[r2SCAN+rVV10] BiTiS3 (space group Pnma): Bi-site V_zz = -29.5 ×10²¹ V/m², quadrupole asymmetry parameter for bismuth = 0.73, Bi NQCC (absolute value) = 301 MHz, highest nuclear quadrupole resonance frequency of bismuth = 47.9 MHz, Ti-site V_zz = -4.57 ×10²¹ V/m², quadrupole asymmetry parameter for titanium = 0.11
[r2SCAN meta-GGA] NbRu6Ga5 (space group Cmmm): Nb-site V_zz = -0.36 ×10²¹ V/m², quadrupole asymmetry parameter for niobium = 0.01, Nb NQCC (absolute value) = 2.77 MHz, highest nuclear quadrupole resonance frequency of niobium = 0.461 MHz
[r2SCAN meta-GGA] Ca3SF3 (space group R-3): Ca-site V_zz = 1.28 ×10²¹ V/m², quadrupole asymmetry parameter for calcium = 0.21, Ca NQCC (absolute value) = 1.26 MHz, highest nuclear quadrupole resonance frequency of calcium = 0.268 MHz, S-site V_zz = 0.84 ×10²¹ V/m², quadrupole asymmetry parameter for sulfur = 0.00
[r2SCAN+rVV10] Rb3K2AuBi2 (space group R-3m): K-site V_zz = 1.54 ×10²¹ V/m², quadrupole asymmetry parameter for potassium = 0.00, K NQCC (absolute value) = 2.25 MHz, highest nuclear quadrupole resonance frequency of potassium = 1.12 MHz, Bi-site V_zz = 33.3 ×10²¹ V/m², quadrupole asymmetry parameter for bismuth = 0.00
[r2SCAN meta-GGA] Sr2Ga5Al3 (space group Ibam): Sr-site V_zz = 1.56 ×10²¹ V/m², quadrupole asymmetry parameter for strontium = 0.05, Sr NQCC (absolute value) = 11.5 MHz, highest nuclear quadrupole resonance frequency of strontium = 1.91 MHz
[r2SCAN meta-GGA] LaY2Ga4 (space group Immm): La-site V_zz = -5.22 ×10²¹ V/m², quadrupole asymmetry parameter for lanthanum = 0.35, La NQCC (absolute value) = 26.0 MHz, highest nuclear quadrupole resonance frequency of lanthanum = 5.51 MHz, Y-site V_zz = 1.67 ×10²¹ V/m², quadrupole asymmetry parameter for yttrium = 0.69
[r2SCAN+rVV10] ScPTe (space group Pmmn): Te-site V_zz = 20.5 ×10²¹ V/m², quadrupole asymmetry parameter for tellurium = 0.27
[r2SCAN+U] K3Cu2MgF9 (space group Pmmm): Cu-site V_zz = 32.7 ×10²¹ V/m², quadrupole asymmetry parameter for copper = 0.31, Cu NQCC (absolute value) = 174 MHz, highest nuclear quadrupole resonance frequency of copper = 88.2 MHz, Mg-site V_zz = -0.92 ×10²¹ V/m², quadrupole asymmetry parameter for magnesium = 0.48